Computed values

Calculations on the (001) face of Ba2CoN2 (I4/mmm) (19.0 Å film) with DFT (r2SCAN) (remark: doubtful) yield a surface energy of 0.55 J/m2.